DFT-LDA gives HfO2 (P42/nmc) (remark: doubtful: it includes the strain energy of another functional's geometry) a ΔE vs. fluorite phase of -20.65 meV per atom.
AM05 predicts that monoclinic ZrO₂ (remark: doubtful: it includes the strain energy of another functional's geometry) has a ΔE vs. fluorite phase of -56.86 meV per atom.